{"formula": "ZrSiC2", "sg": "P63mc", "case": "-1.5% uniaxial strain along [0001]", "xc": "HSE06@PBE", "computed band gap [eV]": 1.64}